First-principles data

Q: What does RPBE//rev-vdW-DF2 give for the reaction Rh(acac)(cod)* → Rh(CH3C(O)CHC(CH2)O)(cod)* + H* on Rh(111) precovered with 1.3 acac per nm² (1.57 nm² cell, acac: acetylacetonate, cod: 1,5-cyclooctadiene) (remark: any barrier to entering the layer is left out)?
A: The energy of the activated complex relative to the reactant in the gas phase is 2.03 eV.

Q: What does RPBE//rev-vdW-DF2 give for the elementary step MoCl<sub>5</sub>* → MoCl<sub>4</sub>* + Cl* on the Si termination of tetragonal MoSi<sub>2</sub>(112) at 7.3 nm⁻² H precoverage (slab cell with a surface area of 1.24 nm²) (remark: the surface itself rearranges; the layer rearranges into a higher form than its reference, and a lower one may exist)?
A: The energy of the activated complex relative to the reactant in the gas phase is -0.11 eV.

Task: estimate the optB88-vdW//rev-vdW-DF2 result for the dissociation of Mo(N(CH<sub>3</sub>)<sub>2</sub>)4* into Mo(CH<sub>3</sub>NCH<sub>2</sub>)(N(CH<sub>3</sub>)<sub>2</sub>)3* and H* on Mo(110) with 9.1 preadsorbed C atoms per nm² (slab cell with a surface area of 1.75 nm²) (remark: the same calculation in rev-vdW-DF2 missed its lab check on clean surfaces' barriers; the layer has a lower arrangement that the search missed; the surface itself rearranges; counts from the reactant's rearranged layer; may include a further rebuilding of the surface).
Answer: energy of the activated complex relative to the reactant in the gas phase -3.79 eV

Q: What does RPBE//rev-vdW-DF2 give for loss of one Br atom from adsorbed SiBr<sub>2</sub>I<sub>2</sub> to the surface, forming SiBrI<sub>2</sub>* and Br*, on Si-terminated TaSi<sub>2</sub>(10-12) (remark: the path may rise further; only an estimate, as no saddle converged; further bonds break past the saddle)?
A: The energy of the activated complex relative to the reactant in the gas phase is 0.68 eV.

Q: What does optB88-vdW//rev-vdW-DF2 give for the reaction SiI3OC(CH3)(CHC(CH3)(O))* → SiI2OC(CH3)(CHC(CH3)(O))* + I* on Co/Si-terminated CoSi(100) (remark: the same calculation in rev-vdW-DF2 missed its lab check)?
A: The energy of the activated complex relative to the reactant in the gas phase is -2.59 eV.

Task: estimate the RPBE//rev-vdW-DF2 result for the reaction Ir(EtCp)(cod)* → Ir(cyclo[C(CHCH3)CHCHCHCH])(cod)* + H* on Ir(111) precovered with 1.2 (EtCp) per nm² (1.61 nm² cell, cod: 1,5-cyclooctadiene) (remark: the barrier may be too high, as the path starts above the reactants' lowest state; any barrier to entering the layer is left out).
Answer: energy of the activated complex relative to the reactant in the gas phase 1.97 eV

Task: estimate the rev-vdW-DF2 result for *AlH<sub>2</sub>F → *AlHF + *H on the Al/Ir-terminated IrAl(110) facet (remark: this method missed its lab check).
Answer: energy of the activated complex relative to the reactant in the gas phase -3.42 eV

Task: estimate the RPBE//rev-vdW-DF2 result for the reaction Si2H6* → 2 SiH3* on Si-terminated C49-TiSi2(021) (axes a < c < b) (remark: the path may rise further; only an estimate, as no saddle converged; further bonds break past the saddle).
Answer: energy of the activated complex relative to the reactant in the gas phase 0.54 eV

Q: What does RPBE//rev-vdW-DF2 give for loss of one H atom from adsorbed CH<sub>3</sub>CHCH<sub>2</sub> to the surface, forming CH<sub>3</sub>CHCH* and H*, on Si-terminated CoSi<sub>2</sub>(111) (remark: the saddle has no imaginary mode on a rigid slab)?
A: The energy of the activated complex relative to the reactant in the gas phase is 0.91 eV.

Q: What does RPBE//rev-vdW-DF2 give for SiF<sub>3</sub>CH<sub>3</sub>* → CH<sub>3</sub>* + SiF<sub>3</sub>* on Ni/Si-terminated NiSi(111)?
A: The energy of the activated complex relative to the reactant in the gas phase is 2.01 eV.

Q: What does rev-vdW-DF2 give for the surface reaction NH<sub>3</sub>_ads → NH<sub>2</sub>_ads + H_ads on Ru(0001) with 11.8 × 10¹⁴ cm⁻² of preadsorbed O (slab cell with a surface area of 1.02 nm²) (remark: this method missed its lab check on clean surfaces' barriers; any barrier to entering the layer is left out)?
A: The energy of the activated complex relative to the reactant in the gas phase is 0.28 eV.

Q: What does RPBE//rev-vdW-DF2 give for the reaction Co(iPr-amd)2* → Co(iPr-amd)* + iPr-amd* on Co(0001) (iPr-amd: N,N'-diisopropylacetamidinate) (remark: may be bound too weakly, as this method favours another spin; DFT didn't follow the whole path)?
A: The energy of the activated complex relative to the reactant in the gas phase is 2.32 eV.

Task: estimate the RPBE//rev-vdW-DF2 result for SiClI<sub>3</sub>_ad → SiI<sub>3</sub>_ad + Cl_ad on RhSi(011) (MnP-type, Si-terminated, axes b < a < c) (remark: the path may rise further; only an estimate, as no saddle converged; a reactant or product has no intact minimum).
Answer: energy of the activated complex relative to the reactant in the gas phase 0.46 eV

Q: What does r2SCAN+rVV10//rev-vdW-DF2 give for the reaction CoCp2* → Co(cyclo[CCHCHCHCH])(Cp)* + H* on Al/Co-terminated CoAl(110) (remark: the same calculation in rev-vdW-DF2 missed its lab check; the slab's lower magnetic state isn't used)?
A: The energy of the activated complex relative to the reactant in the gas phase is -1.33 eV.

Q: What does optB88-vdW//rev-vdW-DF2 give for the dissociation of SiCl<sub>3</sub>N(C(CH<sub>3</sub>)(NCH<sub>3</sub>))(CH<sub>3</sub>)* into Me-amd* and SiCl<sub>3</sub>* on the Ni-terminated δ-Ni<sub>2</sub>Si(100) surface (axes b < a < c) (Me-amd: N,N'-dimethylacetamidinate) (remark: the same calculation in rev-vdW-DF2 missed its lab check; DFT didn't follow the whole path; further bonds break past the saddle)?
A: The energy of the activated complex relative to the reactant in the gas phase is -1.14 eV.

Task: estimate the RPBE//rev-vdW-DF2 result for the reaction Al(acac)(CH3)2* → Al(acac)(CH3)* + CH3* on Al/Sc-terminated Al3Sc(111) (acac: acetylacetonate).
Answer: energy of the activated complex relative to the reactant in the gas phase 1.34 eV

Task: estimate the RPBE//rev-vdW-DF2 result for the reaction Ru(EtCp)2* → Ru(cyclo[C(CHCH3)CHCHCHCH])(EtCp)* + H* on Al-terminated RuAl(100).
Answer: energy of the activated complex relative to the reactant in the gas phase 1.82 eV

Task: estimate the RPBE//rev-vdW-DF2 result for SiCl<sub>2</sub>(CH<sub>3</sub>)<sub>2</sub>* → SiCl(CH<sub>3</sub>)<sub>2</sub>* + Cl* on Ni(111) (remark: further bonds break past the saddle).
Answer: energy of the activated complex relative to the reactant in the gas phase 1.29 eV